Simulation summary

Q: What does PBEsol give for Mn$_{2}$NiAl$_{3}$ in P4/mmm, tetragonal?
A: The total magnetic moment per atom is 0.70 μ_B/atom.

Q: What does r2SCAN give for TiHg in Pmma, orthorhombic?
A: The total magnetic moment per atom is 0.68 μ_B/atom.